PBEsol gives hexagonal ordered Cs₂.₅K₀.₅Sb₀.₅As₀.₅ (P6̄m2) ((1+1) SL) a DOS within ~0.4 eV of E_F of 0.486 states/eV per atom.
SevenNet-0 (machine-learned potential) predicts that orthorhombic ordered CaPb₂Te₁.₅Se₁.₅ (Pmmn) ((2+2) SL) has a bulk elastic modulus of 40 GPa.
r2SCAN+rVV10 gives VCrN (P-31m) (2 + 2 superlattice) a DOS within ~0.4 eV of E_F of 0.868 states/eV per atom.
r2SCAN predicts that Pd2Pt2CoNi (P4mm) (1 + 1 superlattice) has a DOS within ~0.4 eV of E_F of 0.909 states/eV per atom, a spin polarisation in the vicinity of the Fermi level of -62.13 % and a largest atomic spin magnetic moment of 2.283 μ_B.
vdW-DF3-opt2 predicts that tetragonal PtPdGe (P4/nmm) (remark: doubtful: it includes the strain energy of another functional's geometry) has a ΔH_f of -0.44 eV per atom.
PET-OMat-S (machine-learned potential) predicts that tetragonal MoCoRhGa (P4/mmm) ((2+2) SL) has a bulk elastic modulus of 198 GPa.
PBEsol+D3(BJ) gives 2H-SiC a C44 of 149.9 GPa, a polycrystalline Poisson's ratio ν (Hill average) of 0.176, a Vickers hardness H_V from an empirical formula of 27.97 GPa, a longitudinal sound speed in the polycrystalline material of 12.09 km s⁻¹, a S-wave velocity of the polycrystalline material of 7.577 km s⁻¹ and a Debye temperature from elastic constants of 1141 K. In the lab, SiC (3C, F-43m) shows a Debye temperature of 1200 K. In the lab, SiC (phase not stated) shows a Poisson's ratio of 0.16 (engineering ceramic), a Vickers hardness of 2400 kgf/mm², or 23.54 GPa (ceramic, 97% dense), a longitudinal speed of sound of 12.2 km/s (ceramic, average over several tests, plate impact tests) and a transverse speed of sound of 7.27 km/s (approximate).
TASK predicts that MoWIrCo (P4/mmm) (2 + 2 superlattice) has a DOS within ~0.4 eV of E_F of 0.556 states/eV per atom.
PBEsol gives tetragonal Cu₂AuGaSe₄ (I4̄2m) a mean atomic volume of 21.8 Å^3/atom.
mTASK gives a 2D slab of Te₂Se (180°-twisted bilayer, Te-on-Se stacking) (remark: doubtful) an ionization potential (IP) of 5.63 eV.
WC predicts that cubic HfFeIrGa (F4̄3m) has a DOS within ~0.4 eV of E_F of 0.326 states/eV per atom.
HSE06 gives orthorhombic Cd₄MgHgSe₄Te₂ (Pmm2) ((1+1) SL) a computed band gap E_g of 1.12 eV.
PET-OMat-S (machine-learned potential) predicts that W2IrCo (P4/mmm) has a Voigt–Reuss–Hill shear modulus of 138.6 GPa, a Hill-averaged Young's modulus of 358.8 GPa, a C11 of 380.6 GPa, a C12 of 270.0 GPa, a C13 of 208.9 GPa and a C33 of 482.4 GPa.
HISS gives WPtRhCo (Pma2) (2 + 2 superlattice) a total magnetic moment per atom of 0.44 μB per atom.
PET-OMat-S (machine-learned potential) gives rhombohedral Li₂WS₃ (R3̄c) a mean atomic volume of 15.3 Å^3/atom.
PBEsol gives PtAuIn3 (P2/c) (2 + 2 superlattice) a DOS within ~0.4 eV of E_F of 0.312 states/eV per atom.
PBEsol gives tetragonal MgAgP (P4/nmm) a mean atomic volume of 17.3 Å^3/atom.
PBEsol predicts that monoclinic Pb₃SnSeSTe₂ (Cm) ((1+1) SL) has a median energy of optical excitations of 2.002 eV.
r2SCAN gives tetragonal CaRhGeN (P4/nmm) a DOS within ~0.4 eV of E_F of 0.220 states/eV per atom.
v2-sregTM gives tetragonal FeNiAu₂ (P4mm) a DOS within ~0.4 eV of E_F of 0.752 states/eV per atom, a spin polarisation in the vicinity of the Fermi level of -59.81 % and a largest atomic spin magnetic moment of 2.915 μ_B.
AM05 gives D0a TiCu₃ a DOS within ~0.4 eV of E_F of 0.601 states/eV per atom.
r2SCAN predicts that tetragonal NiZn₃ (I4/mmm) has an optical reflectance for 589 nm light of 53.99 %, a RI at 589 nm of 3.367, an optical extinction coefficient at a wavelength of 589 nm of 3.194, a RI at 193 nm of 0.714 and an optical extinction coefficient at a wavelength of 193 nm of 2.063.
r2SCAN gives tetragonal ordered Ba₀.₅Sr₀.₅ZnSi (P4mm) a crystallographic density D_x of 4.657 g/cm^3, a mean nearest-neighbour (NN) spacing of 2.831 Å, a length of lattice vector a of 4.421 Å, a lattice constant c of 7.513 Å and an average distance from Zn to its 4 nearest neighbors of 2.632 Å.
r2SCAN predicts that tetragonal LaYMgAl (P4mm) has a ΔH_f of -0.29 eV per atom.
MS2 predicts that NaCl-type HgTe has a DOS within ~0.4 eV of E_F of 0.534 states/eV per atom.
r2SCAN gives Mo6RhGa (Pm-3) a mean atomic volume of 15.2 Å^3/atom.
MS0 gives monoclinic Mg₂SiAl₂ (P2/m) a ΔH_f of 0.12 eV per atom.
SevenNet-l3i5 (machine-learned potential) gives trigonal Fe₃Ni₃C₂ (P312) ((2+2) SL) a ΔH_f of 0.02 eV per atom.
WC gives tetragonal Sr₂HgSn (P4/mmm) a DOS within ~0.4 eV of E_F of 0.448 states/eV per atom.
r2SCAN predicts that rhombohedral W₂Pd₄CdAu (R3̄m) ((1+1) SL) has a mean atomic volume of 15.9 Å^3/atom.
r2SCAN predicts that monoclinic MoPt₂Pd₂ (C2/m) has a DOS within ~0.4 eV of E_F of 0.773 states/eV per atom.
PBEsol+DMFT gives orthorhombic MoIrCo₂ (Amm2) a largest persistent d-electron local moment in the paramagnet of 0.392 μ_B, a largest instantaneous d-shell magnetic moment of 1.772 μ_B and a m*/m_band of 1.540.